DFT (PBE) predicts that Ga2AlAs3 (I-4m2) (+3% biaxial strain in the (001) plane) has an out-of-plane strain ε⊥ for the (001) orientation of -2.709 %.
DFT (PBEsol) gives tetragonal TiNbN2 (P4/mmm) ((001) plane strained biaxially by -2.4%) an out-of-plane strain ε⊥ for the (001) orientation of 1.138 %.
DFT (PBE) predicts that Ni2AuSn (P4/mmm) (+3.6% biaxial strain in the (001) plane) has an out-of-plane strain ε⊥ for the (001) orientation of -5.668 %.
DFT (PBEsol) gives layered perovskite Sr2MoO4 (I4/mmm) ((001) plane strained biaxially by -3%) an out-of-plane strain ε⊥ for the (001) orientation of 2.030 %.
DFT (PBE) predicts that InGa2Bi3 (I-4m2) (+2% biaxial strain in the (001) plane) has an out-of-plane strain ε⊥ for the (001) orientation of -2.222 %.
DFT (PBEsol) predicts that tetragonal HfSnSi2O8 (I-4m2) ((001) plane strained biaxially by -1.5%) has an out-of-plane strain ε⊥ for the (001) orientation of 1.023 %.
DFT (PBEsol) gives anti-Ruddlesden-Popper Ca4Sb2O (I4/mmm) ((001) plane strained biaxially by -0.8%) an out-of-plane strain ε⊥ for the (001) orientation of 0.484 %.
DFT (PBE) predicts that tetragonal K2SnCl6 ((001) plane strained biaxially by +2.4%) has an out-of-plane strain ε⊥ for the (001) orientation of -2.075 %.
r2SCAN meta-GGA predicts that ZrMoC2 (P4/mmm) (-1.5% biaxial strain in the (001) plane) has an out-of-plane strain ε⊥ for the (001) orientation of 0.675 %.
r2SCAN meta-GGA predicts that tetragonal W6RhPt (P4/mmm) ((001) plane strained biaxially by +1%) has an out-of-plane strain ε⊥ for the (001) orientation of -1.444 %.
DFT (PBE) gives tetragonal ordered In0.625Ga0.375N (P-4) ((001) plane strained biaxially by -0.5%) an out-of-plane strain ε⊥ for the (001) orientation of 0.605 %.
DFT (PBEsol) predicts that SiGe3 (P-4m2) (-1% biaxial strain in the (001) plane) has an out-of-plane strain ε⊥ for the (001) orientation of 0.765 %.
DFT (PBEsol) predicts that tetragonal ordered Sn0.5Ge0.25Si0.25 (P-4m2) ((001) plane strained biaxially by -1.5%) has an out-of-plane strain ε⊥ for the (001) orientation of 1.352 %.
DFT (PBE) gives tetragonal CsPbI3 ((001) plane strained biaxially by -2%) an out-of-plane strain ε⊥ for the (001) orientation of 1.019 %.
DFT (PBEsol) gives MnFe2Ni9 (P4/mmm) (+2.25% biaxial strain in the (001) plane) an out-of-plane strain ε⊥ for the (001) orientation of -2.589 %.
DFT (PBE) gives FeGa3 (P42/mnm) (-1.5% biaxial strain in the (001) plane) an out-of-plane strain ε⊥ for the (001) orientation of 1.500 %.
DFT (PBE) predicts that rutile GeO2 (P42/mnm) (+2% biaxial strain in the (001) plane) has an out-of-plane strain ε⊥ for the (001) orientation of -1.113 %.
rev-vdW-DF2 gives CuSn3O4 (P4mm) (-1% biaxial strain in the (001) plane) an out-of-plane strain ε⊥ for the (001) orientation of 1.165 %.
DFT (PBEsol) gives defect chalcopyrite ZnGa2Se4 ((001) plane strained biaxially by +2%) an out-of-plane strain ε⊥ for the (001) orientation of -2.003 %.
DFT (PBEsol) gives tetragonal LiLaSb2 (P4/nmm) ((001) plane strained biaxially by -0.75%) an out-of-plane strain ε⊥ for the (001) orientation of 1.163 %.
r2SCAN meta-GGA predicts that tetragonal KLaZr2O6 (I-42m) ((001) plane strained biaxially by +1.2%) has an out-of-plane strain ε⊥ for the (001) orientation of -0.747 %.
DFT (PBEsol) gives β-Ag2HgI4 ((001) plane strained biaxially by +1.2%) an out-of-plane strain ε⊥ for the (001) orientation of -1.552 %.
DFT (PBEsol) gives In3Al2P5 (I-4m2) (-1% biaxial strain in the (001) plane) an out-of-plane strain ε⊥ for the (001) orientation of 1.103 %.
DFT (PBE) gives tetragonal La2NiIn5Ga5 (I-4m2) ((001) plane strained biaxially by +0.8%) an out-of-plane strain ε⊥ for the (001) orientation of -0.606 %.
DFT (PBEsol) predicts that tetragonal ordered Hf0.5Zr0.5GeO4 (I-4) ((001) plane strained biaxially by +1.5%) has an out-of-plane strain ε⊥ for the (001) orientation of -1.201 %.
DFT (PBEsol) predicts that tetragonal MnRu2Al (I4/mmm) ((001) plane strained biaxially by -3%) has an out-of-plane strain ε⊥ for the (001) orientation of 3.054 %.
r2SCAN meta-GGA gives tetragonal HfCoNiSi2 (I-4m2) ((001) plane strained biaxially by -2.4%) an out-of-plane strain ε⊥ for the (001) orientation of 2.242 %.
PBE+D3(BJ) predicts that tetragonal Bi2Pd ((001) plane strained biaxially by -2.4%) has an out-of-plane strain ε⊥ for the (001) orientation of 3.099 %.
r²SCAN+rVV10 gives orthorhombic HfGeTi2O8 (Pmm2) ((001) plane strained biaxially by -3%) an out-of-plane strain ε⊥ for the (001) orientation of 6.066 %.
DFT (PBEsol) gives matlockite-type SrFCl (P4/nmm) (+1.2% biaxial strain in the (001) plane) an out-of-plane strain ε⊥ for the (001) orientation of -1.282 %.
DFT (PBEsol) gives tetragonal ordered Mg0.2Zn0.8O (I-4) ((001) plane strained biaxially by -1%) an out-of-plane strain ε⊥ for the (001) orientation of 1.506 %.
DFT (PBEsol) predicts that monoclinic KCrAs2O7 (C2) ((001) plane strained biaxially by -3%) (remark: doubtful: the cells may differ in a second way, such as a distortion that only some of them made, so their differences needn't come from the stated change) has an out-of-plane strain ε⊥ for the (001) orientation of 9.309 %.